We ran evGW@r2SCAN on ordered LiTlS0.5Te1.5 (C2, #5) (+1% biaxial strain in (001), no Poisson relaxation) and found that its calculated VBM–CBM gap is 1.64 eV.

When MoN (P63/mmc) (+1% uniaxial strain along [0001]) is calculated with HSE12s, the min. optical phonon freq. at Γ (imag. as negative) is 124.5 cm⁻¹.

We ran PBE0-1/3 on SrMg2NSb (P4/mmm, #123) (remark: doubtful: it includes the strain energy of another functional's geometry) and found that its excess enthalpy over a mechanical mixture of Pm-3m Sr3NSb and Pm-3m Mg3NSb is 130.5 meV per atom.

We ran SevenNet-0 (machine-learned potential) on BaBO3 (P1) and found that its G_Hill is 18.13 GPa, its Young's modulus (Voigt–Reuss–Hill average) is 47.23 GPa, its isotropic Poisson ratio (VRH) is 0.303, its longitudinal wave speed cL in a polycrystal is 4.029 km s⁻¹, its transverse acoustic velocity vT in polycrystalline form is 2.143 km s⁻¹ and its θD from the mean sound velocity is 280.0 K.

We ran DFT (LDA) on HgCd2S2Se (I-4m2, #119) (remark: without LO-TO splitting) and found that its top zone-centre optical mode is 285 cm⁻¹.

We ran DFT-HSE06 on CoPS (Pmn21) (+1% uniaxial strain along [100]) and found that its calculated Eg^dir is 1.987 eV, its elastic strain energy is 1.036 meV per atom and its stress along the uniaxial loading direction (positive for tension) is 2.492 GPa.

We ran DFT (LDA) on HfIrCu (Cmcm) and found that its formation energy from the elements is -0.64 eV atom⁻¹.

When TaAs (Immm) (on the lattice of TaSi) is calculated with DFT-HSE06, the electronic density of states near the Fermi level (within about 0.2 eV) is 0.479 states/eV per atom and the mean Fermi velocity ⟨vF⟩ is 6.357 10⁵ m/s.